First-principles data

1. RuSe2 (100) grown on CdSiAs2 (101): r2SCAN+rVV10 ideal work of separation (W_sep) 0.59 J m⁻², d_min (film–substrate) 2.44 Å, interfacial dipole shift 0.33 eV
2. V3Ge (100) grown on hexagonal NbN (10-10): r2SCAN+rVV10 ideal work of separation (W_sep) 3.14 J m⁻², d_min (film–substrate) 1.97 Å, Φ(V3Ge) − Φ(NbN) -1.91 eV
3. Cd (0001) in contact with rock salt-structured CaO (001): r2SCAN+rVV10 (remark: this method failed a lab check: a work of adhesion's change between two substrates) separation work 0.61 J m⁻², effective work of adhesion min(W_sep, 2γ_metal) 0.61 J m⁻², equilibrium wetting angle θeq 71 degrees
4. I41md NbP(101) on Ibam SiSe2(010): r2SCAN+rVV10 (remark: this method failed a lab check: work of separation) ideal work of separation (W_sep) 1.03 J m⁻²
5. Ir (111) in contact with rhombohedral MoB2-structured MoB2 (10−14): r2SCAN+rVV10 separation work 4.03 J m⁻², effective work of adhesion min(W_sep, 2γ_metal) 4.03 J m⁻², interfacial separation 1.94 Å
6. R-3m Sb(0001) on R-3 Y6WO12(10-11): r2SCAN+rVV10 (remark: this method failed a lab check: work of separation) ideal work of separation (W_sep) 0.47 J m⁻²
7. TaTe4 (100) grown on V2O5 (001): r2SCAN+rVV10 (remark: this method failed a lab check: work of separation) ideal work of separation (W_sep) 0.50 J m⁻²
8. Fm-3m SrCl2(111) on P-4m2 InGaSb2(100) [zincblende (110)]: r2SCAN+rVV10 ideal work of separation (W_sep) 0.40 J m⁻², d_min (film–substrate) 2.38 Å, interfacial dipole shift -0.36 eV
9. CeO2 (110) grown on Li3N (10-10): r2SCAN+rVV10 ideal work of separation (W_sep) 1.86 J m⁻², d_min (film–substrate) 1.89 Å, interfacial dipole shift 0.70 eV
10. AgInS2 (110) grown on AlInAs2 (112) [zincblende (110)], lattice match 2: r2SCAN+rVV10 ideal work of adhesion 1.38 J m⁻², closest approach of atoms across the junction 2.28 Å, potential step due to the interface dipole 0.21 eV
11. Nb (110) in contact with Y-terminated aluminium diboride-structured YB2 (0001): r2SCAN+rVV10 (remark: this method failed its lab check) separation work 2.90 J m⁻², effective work of adhesion min(W_sep, 2γ_metal) 2.90 J m⁻², equilibrium wetting angle θeq 80 degrees
12. Sr (111) in contact with rock salt-structured ZrN (110): r2SCAN+rVV10 separation work 2.19 J m⁻², equilibrium wetting angle θeq 0 degrees, interfacial separation 2.03 Å
13. LuIr2 (110) grown on Lu2WO6 (001): r2SCAN+rVV10 (remark: this method failed a lab check: work of separation) ideal work of separation (W_sep) 2.73 J m⁻²
14. ScB12 (111) grown on MoSe2 (0001): r2SCAN+rVV10 (remark: this method failed a lab check: work of separation) ideal work of separation (W_sep) 0.57 J m⁻²
15. Bi2Se3 (0001) grown on BaSnO3 (100): r2SCAN+rVV10 ideal work of separation (W_sep) 0.40 J m⁻², d_min (film–substrate) 2.96 Å, interfacial dipole shift -0.36 eV
16. P42/mnm IrO2(110) on Fm-3m LaBi(100): r2SCAN+rVV10 ideal work of separation (W_sep) 2.80 J m⁻², d_min (film–substrate) 2.26 Å, Φ(IrO2) − Φ(LaBi) 2.38 eV